DFT results

Calculations on Sc3Mg7N2 (scandium magnesium nitride) (P-3m1, No. 164) with DFT (r2SCAN) yield an intrinsic resistivity at 300 K of 15 micro-ohm cm.